DFT results

Task: estimate the PBEsol on r²SCAN geometries result for dissolved Mg in RhAl [Pm-3m] (rich limits set by the pure elements or spontaneous vacancies, ignoring other compounds) (remark: the same calculation in r2SCAN missed its lab check; this route is in doubt).
Answer: equilibrium activation energy of diffusion by Rh vacancies, from its most stable site (Rh-rich) 9.81 eV and equilibrium activation energy of diffusion by Rh vacancies, from its most stable site (Al-rich) 4.01 eV